First-principles data

formula	system	theory	remark	result
free-standing HfO$_2$ slab (parent phase: non-polar orthorhombic Pbcn, orientation: (100), cation layers: 6)	indexed with a = 4.9 Å, b = 5.7 Å, c = 5.2 Å, 1 × (O → 2 F) per 30 Å² surface cell on each side	r²SCAN+rVV10	not checked against measurements	(d_1,2 − d$_{bulk}$)/d$_{bulk}$ for cation planes numbered from the surface (mean over both sides of the slab) 0.2 %; (d_2,3 − d$_{bulk}$)/d$_{bulk}$ for cation planes numbered from the surface (mean over both sides of the slab) 0.1 %; (d_3,4 − d$_{bulk}$)/d$_{bulk}$ for cation planes numbered from the surface (mean over both sides of the slab) -0.1 %
polar o-phase (Pca21) ZrO$_2$ (100) film with 6 layers of metal ions and vacuum on both sides	bulk P along [001], H$_2$O surface density of 2 per 26 Å² on each of the two faces	r²SCAN+rVV10	not checked against measurements	(d_1,2 − d$_{bulk}$)/d$_{bulk}$ for cation planes numbered from the surface (mean over both sides of the slab) 0.8 %; (d_2,3 − d$_{bulk}$)/d$_{bulk}$ for cation planes numbered from the surface (mean over both sides of the slab) 0.1 %; (d_3,4 − d$_{bulk}$)/d$_{bulk}$ for cation planes numbered from the surface (mean over both sides of the slab) 0.1 %
a free-standing (110) film of 6 cation layers cut from tetragonal (P42/nmc) Hf0.5Zr0.5O2	indexed on a 3.6 × 3.6 × 5.2 Å cell, Hf and Zr in alternate planes, with 1 × (3 O replaced by 2 N) on each face per 26 Å² cell	r²SCAN+rVV10	not checked against measurements; the film left that phase as it relaxed, and what it became depends on the search	expansion (+) or contraction (−) of the 1–2 cation layer spacing relative to bulk (numbering starts at the face with the higher vacuum level) -3.6 %; expansion (+) or contraction (−) of the 2–3 cation layer spacing relative to bulk (numbering starts at the face with the higher vacuum level) 3.2 %; expansion (+) or contraction (−) of the 3–4 cation layer spacing relative to bulk (numbering starts at the face with the higher vacuum level) 4.2 %; expansion (+) or contraction (−) of the 4–5 cation layer spacing relative to bulk (numbering starts at the face with the higher vacuum level) 3.3 %; expansion (+) or contraction (−) of the 5–6 cation layer spacing relative to bulk (numbering starts at the face with the higher vacuum level) -3.5 %